At the r²SCAN level, As substituting for P in ThRu4P12 [Im-3] (1 in 24) shows a unit-cell edge length a of 8.093 angstrom, a ⟨dNN⟩ (dopant site, 4-fold coordination) of 2.407 angstrom and a per-atom volume change ΔV/V0 of 0.726 %.